Computed values

compound & space group & case & theory & remark & result \\
\hline
Fe4Al3Si & P4/mmm & - & GGA-PBEsol & - & electronic DOS in a window of about ±0.2 eV centered on the Fermi energy 0.954 states/eV per atom; DOS spin polarization near E_F -49.82 %; polycrystalline shear modulus in the Voigt-Reuss-Hill approximation 122.7 GPa; Young's modulus (Voigt–Reuss–Hill average) 307.2 GPa; elastic stiffness coefficient c11 327.3 GPa; elastic stiffness coefficient c12 151.7 GPa \\
Fe3Ni2 & Pmna & (100) surface, 6.0 Å film & GGA-PBEsol & - & E_vac − E_F 4.95 eV \\
SiSe2 & P-4m2, #115 & freestanding sheet, 1 ML & SCAN+rVV10 & - & cleaving energy 0.23 J m⁻² \\
Ga7P6Sb & R3m & neutral P vacancy (site 4 of 6), 42-atom cell, from the pure elements & SOGGA11 & doubtful: it includes the strain energy of another functional's geometry & formation energy 2.87 eV \\
Hf2NbC3 & P-3m1, #164 & - & HSE06 & - & electronic DOS in a window of about ±0.4 eV centered on the Fermi energy 0.196 states/eV per atom \\
CsMg2Cd2As3 & Pmmm, #47 & cadmium-site zinc (Zn_{Cd}), substituted fraction x = 1/8 & M11 & - & calculated largest spacing between adjacent energy levels near the Fermi level 5.364 eV; calculated energy gap between occupied and unoccupied states 5.364 eV \\
LaIrAl & P-62m, #189 & - & r²SCAN & - & electronic DOS in a window of about ±0.4 eV centered on the Fermi energy 0.664 states/eV per atom \\
Ga4Te3S & P-3m1 & Cd substituting for Ga (site 2 of 4), 1 in 24 & LDA & - & calculated energy gap between occupied and unoccupied states 0.000 eV \\
Sn4S3Se4Te & Pm & neutral S vacancy (site 3 of 3), 24-atom cell, from the pure elements & r2SCAN+D3(BJ) & - & formation energy 1.88 eV \\
4H-ZnS & P6_3mc, #186 & sulfur-site bismuth (Bi_{S}) (site 2 of 2), substituted fraction x = 1/16 & DD-r2SCANH & - & calculated energy gap between occupied and unoccupied states 0.000 eV \\
CoIr2Ni3GeSi5 & Pmm2, #25 & - & GGA-PBEsol & - & formation energy -0.48 eV atom⁻¹ \\
NiGe & P4/nmm & Fe substituting for Ni, 1 in 16 & GGA-PBEsol & - & substitution energy E_sub 0.24 eV \\
TiNb2Zn6 & P6/mmm, #191 & - & vdW-DF-cx & - & electronic DOS in a window of about ±0.4 eV centered on the Fermi energy 0.623 states/eV per atom \\
B6N3P2As & P3m1, #156 & neutral nitrogen antisite on the phosphorus site (N_{P}) (site 2 of 2), periodic cell with 48 atoms & HSE06 & - & electronic DOS in a window of about ±0.4 eV centered on the Fermi energy 0.014 states/eV per atom \\
La2AlSi & Amm2, #38 & (010) slab, 6.7-Å-thick slab & PET-OMAD-S (machine-learned potential) & - & E_surf 0.92 J m⁻² \\
ScTiIrCo & F-43m & neutral Ir vacancy, 32-atom cell & r²SCAN & - & electronic DOS in a window of about ±0.4 eV centered on the Fermi energy 0.442 states/eV per atom; DOS spin polarization near E_F 46.96 %; cell spin magnetic moment 5.406 μ_B; largest on-site spin moment 1.549 μ_B \\